thermal ALD of Ni2Si on Ni-terminated δ-Ni2Si(100) (b < a < c setting) using Ni(CH2CHCH2)2 followed by SiH3CH3, doses: 10 Pa for 2 s then 100 Pa for 10 s, with 5 s purges by a mean-field microkinetic model on optB88-vdW//rev-vdW-DF2 (worse than guessing on published processes) (remark: this model missed its lab check; growth from the precursor alone may be false; the precursor already loosens a ligand as it lands; the model has no sink for the precursor's carbon, so any that stays limits growth; saturation is unsure, as dense layers rebuild the surface; unlimited, CVD-like growth from an endless supply of gas, off the film's composition, with solid C favoured; the amount may depend on the film's assumed reach) => net per-cycle Ni growth at 300 °C 1400 atoms/nm², net per-cycle Si growth at 300 °C 2700 atoms/nm²
thermal ALD of NiSi on Ni/Si-terminated NiSi(111) from Ni(Me-amd)2, then SiH3CH3, doses: 10 Pa for 2 s then 100 Pa for 10 s, with 5 s purges, Me-amd: N,N'-dimethylacetamidinate by a mean-field microkinetic model on rev-vdW-DF2 (worse than guessing on published processes) (remark: this model missed its lab check; growth from the precursor alone may be false; the precursor already loosens a ligand as it lands; the model has no sink for the precursor's carbon, so any that stays limits growth; no growth of NiSi, with solid C favoured; that may be false, as this functional puts deposition too far uphill; the precursor alone deposits more if its residues can form a compound; not yet steady; a gap in growth may be false, as a full layer can jam in the model) => net per-cycle Ni growth at 400 °C 0.011 atoms/nm², net per-cycle Si growth at 400 °C 0.023 atoms/nm²